Simulation summary

compound, space group, system, theory, result
(CoₓRu₁₋ₓ)₂MnSn (x = 0.25), "Fm-3m, No. 225", disordered solid solution, r2SCAN, mean nearest neighbour distances (Co–Mn) 2.66 Å; mean nearest neighbour distances (Co–Sn) 2.65 Å; mean nearest neighbour distances (Ru–Mn) 2.68 Å; mean nearest neighbour distances (Ru–Sn) 2.68 Å
Ti0.75Hf0.25Si2, Cmcm, random alloy, r2SCAN, mean nearest neighbour distances (Ti–Si) 2.68 Å; mean nearest neighbour distances (Hf–Si) 2.73 Å
YPd0.238Ni0.762Al, P-62m, random alloy, r2SCAN, mean nearest neighbour distances (Y–Pd) 2.94 Å; mean nearest neighbour distances (Y–Ni) 2.87 Å; mean nearest neighbour distances (Pd–Al) 2.68 Å; mean nearest neighbour distances (Ni–Al) 2.64 Å
ZnₓMg₁₋ₓGeO₃ (x = 0.875), "R-3, No. 148", disordered solid solution, r2SCAN, mean nearest neighbour distances (Zn–O) 2.14 Å; mean nearest neighbour distances (Mg–O) 2.11 Å
MgTiₓGe₁₋ₓO₃ (x = 0.375), "R-3, No. 148", disordered solid solution, r2SCAN, mean nearest neighbour distances (Ti–O) 1.97 Å; mean nearest neighbour distances (Ge–O) 1.91 Å
NiₓMg₁₋ₓTa₂O₆ (x = 0.083), "P4₂/mnm, No. 136", disordered solid solution, r2SCAN+U, mean nearest neighbour distances (Ni–O) 2.09 Å; mean nearest neighbour distances (Mg–O) 2.09 Å
ZrₓMo₁₋ₓS₂ (x = 0.952), "P-3m1, No. 164", disordered solid solution, r2SCAN+rVV10, mean nearest neighbour distances (Zr–S) 2.56 Å; mean nearest neighbour distances (Mo–S) 2.48 Å
Ge0.375Sn0.625S, Pnma, random alloy, r2SCAN+rVV10, mean nearest neighbour distances (Ge–S) 2.44 Å; mean nearest neighbour distances (Sn–S) 2.64 Å